* GdNiSb (F-43m), 300 K: DFT (r2SCAN) frequency below which heat is carried in 100 nm grains (50%) 86 cm-1, frequency below which heat is carried in 100 nm grains (90%) 139 cm-1
* Al4As2O9 (Pbam), at 600 K: DFT (r2SCAN) frequency below which heat is carried in 100 nm grains (50%) 98 cm-1, frequency below which heat is carried in 100 nm grains (90%) 389 cm-1
* GaMgS4Y (Imma), 600 K: DFT (r2SCAN) frequency below which heat is carried in 100 nm grains (50%) 60 cm-1, frequency below which heat is carried in 100 nm grains (90%) 159 cm-1
* olivine-type Mn2S4Si, 300 K: DFT (r2SCAN) frequency below which heat is carried in 100 nm grains (50%) 57 cm-1, frequency below which heat is carried in 100 nm grains (90%) 146 cm-1
* AlBiO6Te (P-31c), 300 K: DFT (r2SCAN) frequency below which heat is carried in 100 nm grains (50%) 98 cm-1, frequency below which heat is carried in 100 nm grains (90%) 347 cm-1
* MnAl2Se3S (P1), at 600 K: DFT (r2SCAN) frequency below which heat is carried in 100 nm grains (50%) 48 cm-1, frequency below which heat is carried in 100 nm grains (90%) 107 cm-1
* CaMgSe4Sr2 (P2/m), 600 K: r²SCAN+rVV10 frequency below which heat is carried in 100 nm grains (50%) 62 cm-1, frequency below which heat is carried in 100 nm grains (90%) 139 cm-1
* Rb2SnO2 (P212121), at 300 K: DFT (r2SCAN) frequency below which heat is carried in 100 nm grains (50%) 32 cm-1, frequency below which heat is carried in 100 nm grains (90%) 286 cm-1
* BiLaSe3 (P2_1/m), 600 K: r²SCAN+rVV10 frequency below which heat is carried in 100 nm grains (50%) 38 cm-1, frequency below which heat is carried in 100 nm grains (90%) 122 cm-1
* dichromium pentoxide (Pmmn), 600 K: r²SCAN+U+rVV10 frequency below which heat is carried in 100 nm grains (50%) 99 cm-1, frequency below which heat is carried in 100 nm grains (90%) 593 cm-1
* Ba3O9Sc2Te (P6_3mc), 300 K: DFT (r2SCAN) frequency below which heat is carried in 100 nm grains (50%) 75 cm-1, frequency below which heat is carried in 100 nm grains (90%) 307 cm-1
* B2MgO5Sr (P2_1/c), 600 K: DFT (r2SCAN) frequency below which heat is carried in 100 nm grains (50%) 66 cm-1, frequency below which heat is carried in 100 nm grains (90%) 333 cm-1
* clinohedrite (CaZnSiO4·H2O), 300 K: DFT (r2SCAN) frequency below which heat is carried in 100 nm grains (50%) 74 cm-1, frequency below which heat is carried in 100 nm grains (90%) 178 cm-1
* Ca2RhHfO6 (P21/c), at 600 K: DFT (r2SCAN) frequency below which heat is carried in 100 nm grains (50%) 76 cm-1, frequency below which heat is carried in 100 nm grains (90%) 225 cm-1
* BeS2Zn (R3m), 300 K: DFT (r2SCAN) frequency below which heat is carried in 100 nm grains (50%) 111 cm-1, frequency below which heat is carried in 100 nm grains (90%) 231 cm-1
* LaMgO6SrTa (Pc), 300 K: DFT (r2SCAN) frequency below which heat is carried in 100 nm grains (50%) 60 cm-1, frequency below which heat is carried in 100 nm grains (90%) 315 cm-1
* murdochite-type MnNi6O8, 300 K: r²SCAN+U frequency below which heat is carried in 100 nm grains (50%) 105 cm-1, frequency below which heat is carried in 100 nm grains (90%) 260 cm-1
* MnSe4Te (C2/m), 300 K: r²SCAN+rVV10 frequency below which heat is carried in 100 nm grains (50%) 57 cm-1, frequency below which heat is carried in 100 nm grains (90%) 130 cm-1
* Na3LiWO5 (P-1), at 300 K: DFT (r2SCAN) frequency below which heat is carried in 100 nm grains (50%) 63 cm-1, frequency below which heat is carried in 100 nm grains (90%) 264 cm-1
* tin dioxide (Pbcn), 600 K: DFT (r2SCAN) frequency below which heat is carried in 100 nm grains (50%) 95 cm-1, frequency below which heat is carried in 100 nm grains (90%) 236 cm-1
* LaO6PdSb (P312), 300 K: DFT (r2SCAN) frequency below which heat is carried in 100 nm grains (50%) 81 cm-1, frequency below which heat is carried in 100 nm grains (90%) 254 cm-1
* Ge2LaO7Sc (C2), 300 K: DFT (r2SCAN) frequency below which heat is carried in 100 nm grains (50%) 79 cm-1, frequency below which heat is carried in 100 nm grains (90%) 309 cm-1
* α-ferrous sulfate, 300 K: r²SCAN+U frequency below which heat is carried in 100 nm grains (50%) 97 cm-1, frequency below which heat is carried in 100 nm grains (90%) 200 cm-1
* Ag2GeIn2O6 (C2/m), 600 K: DFT (r2SCAN) frequency below which heat is carried in 100 nm grains (50%) 103 cm-1, frequency below which heat is carried in 100 nm grains (90%) 216 cm-1